Simulation summary

PtAg₃ (Pm3̄m, no. 221) by PBEsol (remark: not checked against measurements) → squared Drude plasma energy 50.7 eV²
Pt₂Al₃ (P3̄m1, no. 164) by r²SCAN (remark: not checked against measurements) → squared Drude plasma frequency (ħω_p)² along a 36.8 eV², ħ²ω_p² (Drude, E ∥ c) 18.6 eV²
NiCuSb₂ (P3̄m1, no. 164) by RPBE (remark: not checked against measurements) → squared Drude plasma frequency (ħω_p)² along a 40.7 eV², ħ²ω_p² (Drude, E ∥ c) 23.2 eV²
LiRuIn₂ (Fm3̄m, no. 225) by RPBE (remark: not checked against measurements) → squared Drude plasma energy 32.4 eV²
L21 Ni₂HfAl by r2SCAN with spin–orbit coupling (remark: not checked against measurements) → squared Drude plasma energy 21.4 eV²
CuAu3 (Pm-3m) by RPBE (remark: not checked against measurements) → squared Drude plasma energy 52.6 eV²
L12 Al3Zr (Pm-3m) by r²SCAN (remark: not checked against measurements) → squared Drude plasma energy 46.4 eV²
YAu₂Si₂ (I4/mmm, no. 139) by r2SCAN with spin–orbit coupling (remark: not checked against measurements) → squared Drude plasma frequency (ħω_p)² along a 24.2 eV², ħ²ω_p² (Drude, E ∥ c) 23.2 eV²
L10 PtZn by r²SCAN (remark: not checked against measurements) → squared Drude plasma frequency (ħω_p)² along a 47.0 eV², ħ²ω_p² (Drude, E ∥ c) 80.3 eV²
delta′-Al3Li (Pm-3m) by PBEsol (remark: not checked against measurements) → squared Drude plasma energy 75.9 eV²
SrPt3Al2 (P6/mmm) by PBEsol (remark: not checked against measurements; the lattice has imaginary phonons at 295 K in one or more functionals) → squared Drude plasma frequency (ħω_p)² along a 10.5 eV², ħ²ω_p² (Drude, E ∥ c) 69.3 eV²
half-Heusler MgAuSn (F4̄3m, no. 216) by PBEsol (remark: not checked against measurements) → squared Drude plasma energy 44.0 eV²
CuAu-type LiBi by r2SCAN with spin–orbit coupling (remark: not checked against measurements) → squared Drude plasma frequency (ħω_p)² along a 62.2 eV², ħ²ω_p² (Drude, E ∥ c) 19.8 eV²
L12 ZrIr₃ by r2SCAN with spin–orbit coupling (remark: not checked against measurements) → squared Drude plasma energy 31.5 eV²
LuNi2Si2 (I4/mmm) by r²SCAN (remark: not checked against measurements) → squared Drude plasma frequency (ħω_p)² along a 21.7 eV², ħ²ω_p² (Drude, E ∥ c) 38.2 eV²
ZrNi₂Si₂ (I4/mmm, no. 139) by r²SCAN (remark: not checked against measurements) → squared Drude plasma frequency (ħω_p)² along a 21.8 eV², ħ²ω_p² (Drude, E ∥ c) 41.9 eV²
C40 TaSi2 (P6222) by r²SCAN (remark: not checked against measurements) → squared Drude plasma frequency (ħω_p)² along a 11.3 eV², ħ²ω_p² (Drude, E ∥ c) 17.9 eV²
CaPd₂P₂ (I4/mmm, no. 139) by r²SCAN (remark: not checked against measurements) → squared Drude plasma frequency (ħω_p)² along a 20.0 eV², ħ²ω_p² (Drude, E ∥ c) 38.0 eV²
NbS (P6̄m2, no. 187) by RPBE (remark: not checked against measurements) → squared Drude plasma frequency (ħω_p)² along a 28.7 eV², ħ²ω_p² (Drude, E ∥ c) 48.5 eV²
L11 PtCu (R-3m) by r²SCAN (remark: not checked against measurements) → squared Drude plasma frequency (ħω_p)² along a 64.2 eV², ħ²ω_p² (Drude, E ∥ c) 25.9 eV²
D022 HfGa₃ (I4/mmm, no. 139) by RPBE (remark: not checked against measurements) → squared Drude plasma frequency (ħω_p)² along a 29.4 eV², ħ²ω_p² (Drude, E ∥ c) 23.9 eV²
Cu3Au-type PdCu₃ by r2SCAN with spin–orbit coupling (remark: not checked against measurements) → squared Drude plasma energy 50.5 eV²
γ′-Cu₃Al, in the setting with a < b by r²SCAN (remark: not checked against measurements) → squared Drude plasma frequency (ħω_p)² along a 81.6 eV², square of the intraband plasma energy along the b axis 58.0 eV², ħ²ω_p² (Drude, E ∥ c) 61.2 eV²
Pt2CdZn (P4/mmm) by r2SCAN with spin–orbit coupling (remark: not checked against measurements) → squared Drude plasma frequency (ħω_p)² along a 41.4 eV², ħ²ω_p² (Drude, E ∥ c) 56.9 eV²
9R Li (R3̄m, no. 166) by PBEsol (remark: not checked against measurements) → squared Drude plasma frequency (ħω_p)² along a 41.6 eV², ħ²ω_p² (Drude, E ∥ c) 43.9 eV²
Ni₃Sn (P6₃/mmc, no. 194) by RPBE (remark: not checked against measurements) → squared Drude plasma frequency (ħω_p)² along a 9.58 eV², ħ²ω_p² (Drude, E ∥ c) 24.0 eV²
D022 Al₃V, Al3Ti-type structure by r²SCAN (remark: not checked against measurements) → squared Drude plasma frequency (ħω_p)² along a 1.03 eV², ħ²ω_p² (Drude, E ∥ c) 1.65 eV²
RhZn (Pm3̄m, no. 221) by r2SCAN with spin–orbit coupling (remark: not checked against measurements) → squared Drude plasma energy 52.0 eV²
B2 RhAl by r2SCAN with spin–orbit coupling (remark: not checked against measurements) → squared Drude plasma energy 24.3 eV²
L12 Cu3Au (Pm-3m) by r2SCAN with spin–orbit coupling (remark: not checked against measurements) → squared Drude plasma energy 51.6 eV²
Nb3Be2 (P4/mbm) by RPBE (remark: not checked against measurements) → squared Drude plasma frequency (ħω_p)² along a 14.9 eV², ħ²ω_p² (Drude, E ∥ c) 25.0 eV²
C14 ScOs₂ by r²SCAN (remark: not checked against measurements) → squared Drude plasma frequency (ħω_p)² along a 10.1 eV², ħ²ω_p² (Drude, E ∥ c) 30.6 eV²